{"formula": "bare CoSi2(111), ending in a Si-Co-Si trilayer", "case": "surface Co atom (bonded to 7 Si, and to C of the adsorbate; 1.2 Å below the adsorbate-free surface's top heavy atom) beside intact adsorbed W(CO)6, coverage 0.91 per nm²", "xc": "PBEsol ΔSCF on r²SCAN+rVV10 geometries", "remark": "its lab check passed, but had no case like this; partly dissociated, with a bond stretched by over 18%; its calibration, in a metal, may not carry over; at best metastable, as a reacted form is lower", "core-level Co 2p3/2 binding energy (from the Fermi level, calibrated to one measured line) [eV]": 778.62}
{"formula": "adsorbate-free Co(0001)", "case": "surface Co atom (bonded to 9 Co, and to Pt of the adsorbate; 0.1 Å below the adsorbate-free surface's top heavy atom) beside reacted Pt(MeCp)Me3 (split into C7H10Pt (on Co) and 2 × CH3 (on Co)), surface concentration Γ = 1.19 nm⁻²", "xc": "r²SCAN ΔSCF on r²SCAN+rVV10 geometries", "remark": "its lab check passed, but had no case like this; its calibration, in a metal, may not carry over; other products may be lower; about the mean of a spin-split line", "core-level Co 2p3/2 binding energy (from the Fermi level, calibrated to one measured line) [eV]": 778.51}
{"formula": "Si(100)-(2×1), with one H on each dimer atom", "case": "Co atom (in C3CoNO4; bonded to 3 C and N) of reacted Co(CO)3(NO) (inserted into a surface Si-Si bond), coverage 0.85 per nm²", "xc": "r²SCAN ΔSCF on r²SCAN+rVV10 geometries", "remark": "its lab check passed, but had no case like this; its calibration, in a metal, may not carry over; other products may be lower; less sure, as electrons probably drifted into a level that the hole pulls down; less sure for a transition metal in a compound", "core-level Co 2p3/2 binding energy (from the vacuum level of the adsorbate-free surface, calibrated to one measured line) [eV]": 785.30}
{"formula": "bare C54-TiSi2(001)", "case": "Co atom (in C5H5Co; bonded to 5 C, and to 2 Si and 2 Ti of the surface) of reacted CoCp(CO)2 (split into C5H5Co (on Si and Ti), CO (on Ti) and CO (on Si and Ti)), coverage 0.64 per nm²", "xc": "PBEsol ΔSCF on r²SCAN+rVV10 geometries", "remark": "its lab check passed, but had no case like this; the thin slab distorts; the surface is metastable, as it has a lower form; its calibration, in a metal, may not carry over; other products may be lower; less sure for a transition metal in a compound", "core-level Co 2p3/2 binding energy (from the Fermi level, calibrated to one measured line) [eV]": 778.58}
{"formula": "bare RuAl(110)", "case": "Co atom (in C10H9Co2O4; bonded to 4 C and Co, and to 2 Al and 2 Ru of the surface) of reacted dicobalt hexacarbonyl tert-butylacetylene (split into C10H9Co2O4 (on Al and Ru), 2 × CO (on Ru) and H (on Ru)), coverage 1.00 per nm²", "xc": "r²SCAN ΔSCF on r²SCAN+rVV10 geometries", "remark": "its lab check passed, but had no case like this; its calibration, in a metal, may not carry over; other products may be lower; less sure for a transition metal in a compound", "core-level Co 2p3/2 binding energy (from the Fermi level, calibrated to one measured line) [eV]": 778.99}
{"formula": "bare NiAl(110)", "case": "Co atom (bonded to 7 C, and to Al of the surface) of intact adsorbed CoCp(CO)2, coverage 1.08 per nm²", "xc": "RPBE ΔSCF on r²SCAN+rVV10 geometries", "remark": "its lab check passed, but had no case like this; its calibration, in a metal, may not carry over; less sure for a transition metal in a compound", "core-level Co 2p3/2 binding energy (from the Fermi level, calibrated to one measured line) [eV]": 779.06}
{"formula": "adsorbate-free Rh(111)", "case": "Co atom (bonded to 7 C, and to Rh of the surface) of intact adsorbed CoCp(CO)2, surface concentration Γ = 1.01 nm⁻²", "xc": "r²SCAN ΔSCF on r²SCAN+rVV10 geometries", "remark": "its lab check passed, but had no case like this; its calibration, in a metal, may not carry over; at best metastable, as a reacted form is lower; less sure for a transition metal in a compound", "core-level Co 2p3/2 binding energy (from the Fermi level, calibrated to one measured line) [eV]": 778.73}
{"formula": "adsorbate-free Ir(111)", "case": "Co atom (in C5H5Co; bonded to 5 C, and to 3 Ir of the surface) of reacted CoCp(CO)2 (split into C5H5Co (on Ir) and 2 × CO (on Ir)), surface concentration Γ = 0.98 nm⁻²", "xc": "RPBE ΔSCF on r²SCAN+rVV10 geometries", "remark": "its lab check passed, but had no case like this; its calibration, in a metal, may not carry over; other products may be lower; less sure for a transition metal in a compound", "core-level Co 2p3/2 binding energy (from the Fermi level, calibrated to one measured line) [eV]": 778.44}
{"formula": "Ru(0001) with one hcp-bound O atom per four top-layer Ru atoms (2×2 periodicity)", "case": "Co atom (bonded to 10 C) of intact adsorbed CoCp2, surface concentration Γ = 0.99 nm⁻²", "xc": "r²SCAN ΔSCF on r²SCAN+rVV10 geometries", "remark": "its lab check passed, but had no case like this; its calibration, in a metal, may not carry over; less sure for a transition metal in a compound", "core-level Co 2p3/2 binding energy (from the Fermi level, calibrated to one measured line) [eV]": 779.52}
{"formula": "adsorbate-free Mo(110)", "case": "Co atom (in C6H5CoO; bonded to 6 C, and to 2 Mo of the surface) of the adsorbed product of the step CoCp(CO)2 → Co(C5H5)(CO)* + CO*, surface concentration Γ = 0.89 nm⁻²", "xc": "r²SCAN ΔSCF on r²SCAN+rVV10 geometries", "remark": "its lab check passed, but had no case like this; its calibration, in a metal, may not carry over; the product may have lower forms; less sure for a transition metal in a compound", "core-level Co 2p3/2 binding energy (from the Fermi level, calibrated to one measured line) [eV]": 778.83}
{"formula": "gaseous tricarbonyl(nitrosyl)cobalt (Co(CO)3(NO))", "case": "Co atom (bonded to N and 3 C), free molecule", "xc": "HSE06 ΔSCF on r²SCAN+rVV10 geometries", "remark": "its calibration, in a metal, may not carry over; less sure for a transition metal in a compound", "core-level Co 2p3/2 binding energy (from the vacuum level, calibrated to one measured line) [eV]": 787.56}